With the RPA on the rivals' mixture (on r2SCAN's orbitals), we obtain for Ti$_{3}$SnO$_{8}$ (space group P2, #3) an energy above the rivals' mixture by the RPA of 5 meV per atom.